Computed values

| Compound | System | Theory | Remark | r(Ta_attacked–N_leaving) [angstrom] | Ta···S separation of the attacked centre and the guest molecule's S [angstrom] | S(molecule)–H(transferred) distance [angstrom] | Distance of the transferred hydrogen atom from the leaving nitrogen atom [angstrom] |
|---|---|---|---|---|---|---|---|
| amorphous Ta3N5 | reaction Ta-N + H2S → Ta-SH + H-N of one molecule with one Ta-N bond, at one 1.94 Å bond picked for a low product, with the attacked Ta bonded to 5 N, and the leaving N to 3 Ta at angles of 100° and 102° to the bond, in the product | r2SCAN+rVV10 | a learned potential made the glass; other bonds change too; the molecule falls apart with no barrier; the attacked bond doesn't fully break | 2.06 | 3.10 | 3.15 | 1.02 |